Computed values

## rubidium lutetium hafnium oxide (RbLuHfO₄) (P2/m, monoclinic)
HSE06 results
calculated least direct gap: 5.78 eV

## rock-salt BN
r2SCAN results
energy of formation: 0.56 eV/atom
experiment: BN (hexagonal (h-BN), P63/mmc): formation enthalpy = -1.301 eV/atom (298 K)

## ZrTaCN (R3m)
r2SCAN results
energy of formation: -1.09 eV/atom

## PtCdIn intermetallic (F-43m, cubic)
phonons alone in PBEsol, at 300 K results
mean free path of electrons at 300 K: 18.9 nm